First-principles data

We ran optB86b-vdW on an AbC–BaaB-stacked antiparallel van der Waals heterobilayer of GaSe-type AlSe on ZrS2 (registry given bottom first, anions in caps, strained to a shared lattice constant a) (remark: not checked against measurements; sensitive to the choice of valence shells) and found that its energy relative to AbC AccA stacking is 14.35 meV per unit cell and its interlayer gap Δz between the interfacial atomic planes is 3.164 Å. When a bilayer of GaSe-type GaInSe2 (Se-In-Ga-Se from the bottom) on SnSe2 with its upper layer shifted 1/6 of the cell's long diagonal from AbC CbbC stacking (sites lettered bottom to top, anions in capitals, strained to a common lattice, AbC AccA at 1/3) is calculated with r2SCAN+rVV10 (remark: not checked against measurements), the energy relative to AbC AccA stacking is 49.08 meV per unit cell, the interlayer gap Δz between the interfacial atomic planes is 3.562 Å and the electrostatic potential difference (vacuum above minus vacuum below) is 293.3 mV. We ran r2SCAN+rVV10 on a bilayer of GaSe-type Ga2SeTe (Te-Ga-Ga-Se from the bottom) on ZrSe2 with its upper layer shifted 5/6 of the cell's long diagonal from AbC CbbC stacking (sites lettered bottom to top, anions in capitals, strained to a common lattice, AbC AccA at 1/3) (remark: not checked against measurements; rough, as the gap is nearly or fully closed) and found that its energy relative to AbC AccA stacking is 54.08 meV per unit cell, its interlayer gap Δz between the interfacial atomic planes is 3.697 Å and its electrostatic potential difference (vacuum above minus vacuum below) is -193.5 mV. We ran r2SCAN+rVV10 on a bilayer of GaSe-type Ga2SSe (Se-Ga-Ga-S from the bottom) on PtSe2 with its upper layer shifted 5/6 of the cell's long diagonal from AbC CbbC stacking (sites lettered bottom to top, anions in capitals, strained to a common lattice, AbC AccA at 1/3) (remark: not checked against measurements) and found that its energy relative to AbC AccA stacking is 45.14 meV per unit cell, its interlayer gap Δz between the interfacial atomic planes is 3.603 Å and its electrostatic potential difference (vacuum above minus vacuum below) is -127.2 mV.